First-principles data

Mo vacancy near the interface of amorphous HfO2 on monolayer MoS2, 3.0 Å from interface 1 on the monolayer MoS2 side, 6-fold S-coordinated site; HSE06+D3(BJ) (remark: one site in one model; includes a wider rearrangement of the stack; the carrier is trapped on other atoms nearby; not converged with the cell's size; this method missed its lab check; includes rebonding); vertical charge transition level (+3 → +2, at the charge-+3 geometry) above the valence band edge of monolayer MoS2: 0.90 eV; E_relax after vertical transition (+3 → +2): 0.14 eV; vertical charge transition level (+2 → +3, at the charge-+2 geometry) above the valence band edge of monolayer MoS2: 0.47 eV; E_relax after vertical transition (+2 → +3): 0.29 eV; mass-weighted atomic displacement on charge capture or emission, ΔQ (+3/+2): 2.5 amu^½ Å
hydrogen interstitial (H_i) in the vicinity of the monolayer MoS2/a-SiO2 interface, interface 1, 0.4 Å deep in monolayer MoS2, binds 1 O when in charge state +1 and 1 S when in charge state -1; HSE06+D3(BJ) (remark: one site in one model; a metastable level; includes a wider rearrangement of the stack; its depth differs with its charge; this method missed its lab check; includes rebonding); vertical charge transition level (0 → +1, at the charge-0 geometry) above the valence band edge of monolayer MoS2: 0.58 eV; E_relax after vertical transition (0 → +1): 1.24 eV; mass-weighted atomic displacement on charge capture or emission, ΔQ (+1/0): 5.1 amu^½ Å